monoclinic TiZrSe₃Te [Cm], P = 4.5 GPa | r2SCAN+rVV10 | cell length a 13.45 Å | cell length b 3.641 Å | unit cell dimension c 6.324 Å | crystallographic density Dx 6.095 g/cc | average nearest-neighbour interatomic distance 2.596 Å | distance from selenium to the closest atom in its first coordination shell 2.533 Å
trigonal WAlInO₆ [P-31c], (11-20)-plane biaxial strain: -1.2% | r2SCAN | cell volume per atom 10.9 Å^3/atom